First-principles data

| crystal | symmetry | system | method | remark | surface energy [J/m2] |
|---|---|---|---|---|---|
| tetragonal Al1 As2 In2 N1 | I-4m2, tetragonal | (100) face, film thickness 4.0 Å | DFT (PBEsol) | - | 0.56 |
| zircon-type holmium vanadate | - | (110) face, film thickness 5.0 Å | PET-OMat-S+D3(BJ) (machine-learned potential) | - | 0.95 |
| hexagonal Au1 Si1 Y1 | P63mc, hexagonal | (11-20) face, film thickness 10.6 Å | optB88-vdW | - | 1.61 |
| NiAs-type IrSb | - | (11-20) face, film thickness 6.0 Å | DFT (PBEsol) | - | 1.37 |
| trigonal I1 Na1 Ni1 O6 | P312, trigonal | (11-20) face, film thickness 7.4 Å | hybrid DFT (HSE06) | - | 0.92 |
| hexagonal SrO (strontia) | P63/mmc, hexagonal | (10-11) face, film thickness 6.0 Å | rMS-RPBEl | doubtful: it includes the strain energy of another functional's geometry | 0.87 |
| tetragonal Ru1 Sc4 Zn1 | P4/mmm, tetragonal | (101) face, film thickness 12.4 Å | DFT (PBEsol) | - | 1.62 |
| monoclinic Au4 Ba3 Cu2 | C2/m, monoclinic | (010) face, film thickness 6.9 Å | MACE-MPA-0 (machine-learned potential) | - | 0.58 |
| tetragonal Mg5 Zn4 | I4/mmm, tetragonal | (100) face, film thickness 17.5 Å | r²SCAN+D3(BJ)-ATM | - | 0.95 |
| AgCuIn2S4 | I-42m | (100) surface, 14.1 Å film | DFT (PBEsol) | - | 0.95 |
| tetragonal Ru4 Sc1 Sn3 | I4/mmm, tetragonal | (100) face, film thickness 6.7 Å | DFT (r2SCAN) | - | 1.67 |
| trigonal Cu1 O1 S1 Zn1 | P3m1, trigonal | (11-20) face, film thickness 5.0 Å | DFT (LDA) | - | 1.03 |
| TiRh3 | Pm-3m | (111) surface, 6.6 Å film | hybrid DFT (HSE06) | doubtful: it includes the strain energy of another functional's geometry | 2.41 |
| tetragonal Au4 Ca1 Sc1 | P4/mmm, tetragonal | (101) face, film thickness 13.3 Å | hybrid DFT (HSE06) | doubtful: it includes the strain energy of another functional's geometry | 1.14 |
| tetragonal Ag1 Al8 | I4/mmm, tetragonal | (110) face, film thickness 12.1 Å | hybrid DFT (HSE06) | doubtful: it includes the strain energy of another functional's geometry | 1.01 |
| tetragonal Ba2 In1 Sr1 | I-4, tetragonal | (110) face, film thickness 10.0 Å | DFT (PBEsol) | - | 0.45 |
| Ba2Zn | I4/mcm | (101) surface, 13.7 Å film | DFT (PBEsol) | - | 0.42 |
| tetragonal Pd1 Rh2 Sn1 | I4/mmm, tetragonal | (100) face, film thickness 4.1 Å | DFT (r2SCAN) | - | 1.74 |
| tetragonal Hf3 Zn2 | P4/mmm, tetragonal | (110) face, film thickness 9.1 Å | PET-MAD-S 1.6 (machine-learned potential) | - | 1.94 |
| orthorhombic Ca1 In1 Mg1 | Pnma, orthorhombic | (100) face, film thickness 7.7 Å | hybrid DFT (HSE06) | doubtful: it includes the strain energy of another functional's geometry | 0.77 |
| Ti2Fe3Sb2 | R3m | (11-20) surface, 6.3 Å film | MACE-MPA-0 (machine-learned potential) | - | 1.45 |
| tetragonal Cl5 Ni1 Rb2 | I4mm, tetragonal | (100) face, film thickness 7.0 Å | PET-OMat-S (machine-learned potential) | - | 0.11 |
| monoclinic Ca3 Sr4 Zn2 | C2/m, monoclinic | (010) face, film thickness 8.5 Å | hybrid DFT (HSE06) | doubtful: it includes the strain energy of another functional's geometry | 0.45 |
| cubic Ba1 Zn1 | Pm-3m, cubic | (110) face, film thickness 22.6 Å | vdW-DF3-opt1 | doubtful: it includes the strain energy of another functional's geometry | 0.59 |